Computed values

According to PBEsol, Cs2SeF2Br3Cl in #42 (remark: doubtful: the cell and its end members may not have kept one structure) has an E_mix (ref. Cs2SeF2Cl4 and Cs2SeF2Br4, both I4/mmm) of 2.196 meV atom⁻¹.
At the LDA level, Cs2SeF2Br2Cl2 in #69 (remark: doubtful: the cell and its end members may not have kept one structure) shows an E_mix (ref. Cs2SeF2Cl4 and Cs2SeF2Br4, both I4/mmm) of -1.009 meV atom⁻¹.